{"compound": "orthorhombic Nb2Cu", "space_group": "Fmmm", "method": "GGA-PBEsol", "ρ [g/cm3]": 8.90, "energy relative to competing phases [meV/atom]": 47, "N(EF) [per eV per atom]": 0.62}